HSE06 run on Mg2HgZn2Te5 (space group R3m) finished: volume = 32.2 Å³/atom
r²SCAN run on MgZnCl4 (space group I-4) finished: volume = 27.3 Å³/atom
HSE03 run on MgRuGe2O6 (space group C2/m), cell parameters taken from MgRuPb2O6 finished: net moment = 0.18 μB/atom
r²SCAN run on aluminum orthoniobate (space group Cmmm) (remark: without LO-TO splitting) finished: top optical phonon = 839 cm-1
LDA run on dinitrogen oxide (space group Pnma) (remark: without LO-TO splitting) finished: top optical phonon = 2364 cm-1
PBEsol run on HfSi3C4 (space group P-4m2) (remark: without LO-TO splitting) finished: top optical phonon = 844 cm-1
PBEsol run on aluminium (space group Cmcm) finished: lowest optical phonon at the zone centre (negative if imaginary) = 141.4 cm⁻¹
PBEsol run on In5N2PSbAs (space group Cm) finished: energy of formation = 0.07 eV/atom